Simulation summary

Crystal	Symmetry	System	Functional	Result
tantalum arsenide	#109	germanium-for-arsenic substitution, 1 of 18 replaced	GGA-PBEsol	calculated gap between filled and empty levels 0.000 eV
t-selenium	-	substitutional phosphorus atom, 11.1% P-doped	rev-vdW-DF2	calculated gap between filled and empty levels 0.000 eV
Mg2CdZn3O6	P3m1	N substituting for O (site 5 of 6), 1 in 18	GGA-PBE	calculated gap between filled and empty levels 0.000 eV
phosphorus	-	substitutional germanium atom in a sheet, 1 of 32 replaced	HSE06@PBE	calculated gap between filled and empty levels 1.093 eV; net spin moment of the cell 1 μB; largest spin moment on one atom 0.123 μB
Li2Zn2PAs	R3m	neutral As vacancy, under +1.2% of biaxial strain in the (0001) plane ({111} on the underlying cubic axes), 24-atom cell	GGA-PBE	calculated gap between filled and empty levels 0.000 eV
rock-salt SnTe	Fm-3m	-	GGA-PBE	calculated gap between filled and empty levels 0.079 eV
gallium(III) arsenide	-	neutral interstitial hydrogen, simulation box of 32 atoms	HSE06 hybrid DFT	calculated gap between filled and empty levels 0.000 eV
Ge3Si3N8	Pm	Al substituting for Ge (site 2 of 3), 1 in 6	HSE06+D3(BJ)	calculated gap between filled and empty levels 0.000 eV